Simulation summary

[rVV10] rhombohedral NaYF₄ (R3̄m), uniaxially strained by +1% along [0001]: cell volume per atom = 14.1 Å³ per atom
[r2SCAN] α-Sn: modulus of rigidity (Hill average) = 25.31 GPa, Young's modulus E in the Hill approximation = 63.61 GPa, second-order elastic constant C11 = 67.45 GPa, second-order elastic constant C12 = 31.57 GPa, second-order elastic constant C44 = 31.88 GPa, Poisson's ratio νH in the Hill approximation = 0.257 [expt.: C11 = 69 GPa (cubic, single crystal), C12 = 29.3 GPa (gray tin), C44 = 36.2 GPa (gray tin); Sn (I41/amd): shear modulus = 19 GPa (single crystal), Poisson's ratio = 0.34 (298 K); Sn (tetragonal (white tin), I41/amd): Young's modulus = 53 GPa]
[PBEsol] In5C3N (P63mc): density = 6.974 g/cc, mean NN distance = 2.189 Å, lattice parameter along the a axis = 3.691 Å, unit-cell parameter c = 25.19 Å, average first-shell bond length around the In site = 2.220 Å
[LAK] tetragonal PbSn₄Se₅ (I4/mmm), +1.6% biaxial strain parallel to (001): energy relative to the unstrained structure = 5.078 meV per atom, average of the two in-plane principal stresses (tension taken as positive) = 1.621 GPa